Task: estimate the r²SCAN+rVV10 result for Rb3La2PmSe6 in C2/m.
Answer: electron mass parallel to the b-axis 0.57 m0, electron mass 2° off the a-axis 0.58 m0 and electron effective mass in a direction tilted 2 degrees from the perpendicular to the ab plane 0.69 m0

Task: estimate the r2SCAN result for AgIrS2 in P63/mmc.
Answer: electron mass m* in the basal (ab) plane 0.37 m0 and electron effective mass along c 0.31 m0

Q: What does r2SCAN give for Ca2AgSbO6 in P21/m?
A: The electron mass parallel to the b-axis is 0.78 m0, the me* at 8° from [101] is 0.98 m0 and the me* at 11° from [10−1] is 15 m0.

Q: What does r²SCAN+U give for CaCoF5 in C2/m?
A: The effective mass of electrons normal to the (100) plane is 35 m0.